Simulation summary

## LaTiO3 (C2/m), (001) surface, 17.5 Å film
MACE-MPA-0 (machine-learned potential) results
E_surf: 0.89 J/m^2

## TiAgIn(11-20) surface (P6_3/mmc), 4.6 Å film
PET-OMAD-S (machine-learned potential) results
E_surf: 1.07 J/m^2